Q: What does DFT (r2SCAN) give for a neutral vacant Ca site in Ca<sub>2</sub>PtZn<sub>2</sub>As<sub>3</sub> (space group P6<sub>3</sub>/mmc)?
A: The change in net spin moment caused by a single vacancy is 0.00 μB.

Q: What does DFT (r2SCAN) give for a (110)-oriented surface of MgCdAs<sub>4</sub> (space group P2<sub>1</sub>/c)?
A: The VBM depth below vacuum is 4.44 eV.

Q: What does r²SCAN+rVV10 give for a (101)-oriented surface of Mg<sub>2</sub>InGaI<sub>6</sub> (space group P2<sub>1</sub>/m)?
A: The surface energy per unit area is 0.19 J/m².

Task: estimate the hybrid DFT (HSE06) result for BaSr<sub>5</sub>V<sub>2</sub>O<sub>8</sub>(AsO<sub>4</sub>)<sub>2</sub> (space group P-1).
Answer: computed E<sub>g</sub> 5.52 eV

Task: estimate the HSEsol result for Mg<sub>6</sub>Cd<sub>2</sub>InSe<sub>9</sub> (space group P1).
Answer: computed E<sub>gap</sub> with SO coupling 1.07 eV

Task: estimate the DFT (r2SCAN) result for Ba3NTe (space group Imma).
Answer: modulus of rigidity 8 GPa and Young modulus 21 GPa

Q: What does r²SCAN+rVV10 give for zinc-blende cadmium selenide?
A: The E<sub>form</sub> is -0.73 eV per atom.
Measurements on CdSe (P63mc) find a formation enthalpy of -32.6 kcal/mol (300 K).

Task: estimate the r²SCAN+rVV10 result for KB<sub>2</sub>C<sub>4</sub>N (space group P1).
Answer: computed E<sub>g</sub> 0.06 eV